DFT results

r2SCAN predicts that La2Pd3Al [P63/mmc, hexagonal] has an electrons per atom (filled shells, Al 3p) of 2.1 and a band centre from the Fermi level (filled shells, Al 3p) of -2.58 eV.
r2SCAN gives KLiCdO2 [C2/m, monoclinic] an electrons per atom (filled shells, K 3p) of 6.0, a band centre from the valence band top (filled shells, K 3p) of -12.71 eV, an electrons per atom (filled shells, Cd 4d) of 10, a band centre from the valence band top (filled shells, Cd 4d) of -6.79 eV, an electrons per atom (filled shells, O 2p) of 5.3 and a band centre from the valence band top (filled shells, O 2p) of -1.31 eV.
r²SCAN shifted to the HSE06 gap with spin–orbit coupling predicts that K2CaMgBi2 [P-4m2, tetragonal] has a calculated onset above band gap of 0.18 eV, an onset of direct absorption at 10 per μm of 1.93 eV, a direct absorption at 589 nm of 16 per μm and an efficiency of an ideal solar cell 0.5 μm thick by direct absorption of 22.1 %.
r2SCAN predicts that ScHf2Cu4Si4 [Immm, orthorhombic] has a states at Fermi level with spin-orbit coupling of 0.32 per eV per atom and a cohesive energy with spin-orbit coupling of 5.14 eV/atom.
r²SCAN+U gives NiFe2O4 [P4122, tetragonal] a magnetisation of 0.32 T. Experimentally, NiFe2O4 (spinel, Fd-3m) has a saturation magnetisation of 0.34 T (298 K).
r2SCAN gives Sc4AuAlC2 [P-6m2] a band centre from the Fermi level (filled shells, C 2p) of -2.14 eV.
r2SCAN gives Sc8P3NSe3 [R-3m, rhombohedral] an interband ε2 (0.5 eV) of 33, an interband ε2 (0.75 eV) of 9.0, an interband ε2 (1 eV) of 13, an interband ε2 (1.25 eV) of 11, an interband ε2 (1.5 eV) of 8.5 and an interband ε2 (2 eV) of 6.6.
r²SCAN+rVV10 gives Na2TlCeSe4 [P2/m, monoclinic] a formation energy of -1.29 eV/atom.
r2SCAN predicts that PdCu2Au6 [C2/m, monoclinic] has an elastic constant (C44) of 53.5 GPa, an elastic constant (C55) of 30.2 GPa, an elastic constant (C66) of 34.4 GPa, an elastic constant (C15) of 9.1 GPa, an elastic constant (C25) of 2.4 GPa and an elastic constant (C35) of -14.7 GPa.
r2SCAN predicts that LiYMo2O8 [P-1, triclinic] has an elastic constant (C45) of 4.3 GPa, an elastic constant (C46) of 3.7 GPa and an elastic constant (C56) of -1.1 GPa.
r2SCAN gives K3BeF5 [I4/mcm, tetragonal] a bulk modulus of 36 GPa.
r2SCAN predicts that Ca2La2Zn3 [R-3m, rhombohedral] has a plasma frequency of 1.89 eV, a rms Fermi velocity of 2.90 ×10⁵ m/s, a resistivity times mean free path of 43.0 ×10⁻¹⁶ Ω m², a lowest plasma frequency of 1.34 eV, a highest plasma frequency of 2.10 eV and a resistivity times mean free path along best axis of 34.9 ×10⁻¹⁶ Ω m².